Computed values

At the r²SCAN level, hexagonal Rh2Sn3 (space group P6_3/mmc, hexagonal) shows a density of states within about 0.2 eV of the Fermi level of 0.357 states/eV per atom.
At the vdW-DF2 level, the (10-10) surface of MoCo5 (space group P-62m) (3.8 Å film) shows a calculated band gap of 0.00 eV.
According to HSE, a neutral Cu-on-Al antisite (next to 10 Al and 2 Cu) in CuAl7 (space group Fm-3m) (64-atom cell, Al-rich) (remark: doubtful: it includes the strain energy of another functional's geometry) has a defect formation energy of -0.12 eV.
According to HSE, neutral B_i in monoclinic Hf5Te8 (space group C2/m, monoclinic) (in the hafnium-rich limit, using a cell of 26 atoms) (remark: doubtful: it includes the strain energy of another functional's geometry) has a defect formation energy of 2.21 eV.
According to HSEsol, trigonal Hf2TiV2S10 (space group P-3m1, trigonal) has a largest spin moment on one atom of 1.208 μB.
According to r²SCAN, Ta_In in CsCl-type PdIn (site fraction 1/16) has a substitution energy of 1.35 eV.
At the rev-vdW-DF2 level, tetragonal Sc3PdGaSn (space group I4/mmm, tetragonal) (remark: doubtful: it includes the strain energy of another functional's geometry) shows an energy of mixing from Sc3PdGa2 and Sc3PdSn2 in the P4/mmm structure of 21.42 meV/atom.
At the HSE level, a neutral Nb vacancy in TiNbCo4 (space group C2/m) (36-atom cell) shows a density of states within about 0.4 eV of the Fermi level of 0.851 states/eV per atom.